With r²SCAN+rVV10//rev-vdW-DF2, we obtain for the reaction Ir(hfac)* → Ir* + hfac* on Ir(100) (hfac: hexafluoroacetylacetonate) (remark: the same calculation in rev-vdW-DF2 missed its lab check; an earlier saddle may be higher; no saddle was found on the path) a barrier along the proposed path, relative to the adsorbed reactant of 0.86 eV.

Calculations on the reaction PtF6* → PtF5* + F* on Si-terminated PtSi(011) (axes b < a < c) precovered with 5.7 Cl per nm² (supercell area of 1.58 nm²) with RPBE//rev-vdW-DF2 (remark: the surface itself rearranges; the layer rearranges into a higher form than its reference, and a lower one may exist; an adsorbed state may be short-lived; no saddle, as the path falls straight to the products; further bonds break past the saddle) yield a barrier along the proposed path, relative to the adsorbed reactant of 0.23 eV.

With optB88-vdW//rev-vdW-DF2, we obtain for the reaction Ru(CO)2* → Ru(CO)* + CO* on Ru/Si-terminated CsCl-type RuSi(110) precovered with 8.2 SiCl per nm² (supercell area of 0.97 nm²) (remark: the same calculation in rev-vdW-DF2 missed its lab check on clean surfaces' barriers; the surface itself rearranges; the layer rearranges into a higher form than its reference, and a lower one may exist; the layer has a lower arrangement that the search missed; the barrier may be too high, as the path starts above the reactants' lowest state; the search may have missed a lower arrangement of the layer; the layer is metastable; no saddle was found on the path) a barrier along the proposed path, relative to the adsorbed reactant of 1.04 eV.

Calculations on the surface dissociation step SiHI* + * → SiH* + I* on Si/Ti-terminated Ti5Si3(0001) with optB88-vdW//rev-vdW-DF2 (remark: the same calculation in rev-vdW-DF2 missed its lab check; the program warned about an electronic state; the barrier may be far too high, as the top wasn't joined to the reactant; no saddle, as the path falls straight to the products) yield a barrier along the proposed path, relative to the adsorbed reactant of 0.87 eV.

Calculations on the reaction Al(CH3)3* → Al(CH3)2* + CH3* on Ru(10-15) precovered with 5.9 Al per nm² (1.35 nm² cell) with RPBE//rev-vdW-DF2 (remark: an adsorbed state may be short-lived; it may split as it lands; no saddle, as the path falls straight to the products; further bonds break past the saddle; the top lies below the separated reactants or products) yield a barrier along the proposed path, relative to the adsorbed reactant of -0.02 eV.

With optB88-vdW//rev-vdW-DF2, we obtain for Al(CH3)3* → Al(CH3)2* + CH3* on PF3-precovered (3.3 nm⁻²) Al/Co-terminated CoAl(110) (supercell area of 0.91 nm²) (remark: the same calculation in rev-vdW-DF2 missed its lab check on clean surfaces' barriers; it may split as it lands; no saddle, as the path falls straight to the products; DFT didn't follow the whole path) a barrier along the proposed path, relative to the adsorbed reactant of 0.10 eV.

Calculations on the reaction Co(Me-amd)2* → Co(Me-amd)* + Me-amd* on Co/Si-terminated CoSi(100) precovered with 6.4 Cl per nm² (1.56 nm² cell, Me-amd: N,N'-dimethylacetamidinate) with r²SCAN+rVV10//rev-vdW-DF2 (remark: the same calculation in rev-vdW-DF2 missed its lab check on clean surfaces' barriers; the energy of spin polarization is rev-vdW-DF2's; the barrier may be far too high, as the path may not begin at the reactant's lowest pose; no saddle, and the path may rise further; the slab's lower magnetic state isn't used; may be bound too weakly, as this method favours another spin; DFT didn't follow the whole path) yield a barrier along the proposed path, relative to the adsorbed reactant of 0.60 eV.

With rev-vdW-DF2, we obtain for the reaction Zr(MeCp)(CH3)* → Zr(CH3)* + (MeCp)* on Si-terminated ZrSi2(021) (axes c < a < b) (remark: this method missed its lab check; no saddle was found on the path) a barrier along the proposed path, relative to the adsorbed reactant of 1.83 eV.